Task: estimate the PBE0-D3(BJ)//ωB97X-D3(BJ) result for the gas-phase dissociative electron attachment e⁻ + InH2(OSiMe3) → InH2⁻ + OSiMe3 (remark: not checked against measurements).
Answer: thermochemical threshold at 0 K 2.62 eV